Calculated properties

Ni2Cu3Al5 (Cm) by r2SCAN => unit-cell edge length a 11.81 Å, b-axis lattice constant 4.000 Å, c lattice constant 6.681 Å, volumetric mass density 5.569 g cm⁻³, average nearest-neighbor distance 2.429 Å, lattice angle β of the conventional cell 123.2 degrees
TiNb2B2 (P4/mbm), (101) surface, 11.5 Å film by r2SCAN => surface energy per unit area 3.32 J/m²